DFT results

Compound, System, Theory, Remark, Formation energy for a defect charge of -1 [eV]
interstitial C near the interface of SiO2 on the polar faces of 4H-SiC (model 3), "0.6 Å into the amorphous SiO2 from interface 2, the C face, (000-1), of 4H-SiC against SiO2, bonded to 1 C + 1 O at charge +2, bonded to 1 C + 1 H + 1 O + 1 Si at charge -2, Fermi level at the VBM of 4H-SiC, against graphite", HSE06, one site in one model; includes a wider rearrangement of the stack; a charge may be bound only by the small cell; not checked against measurements, 5.59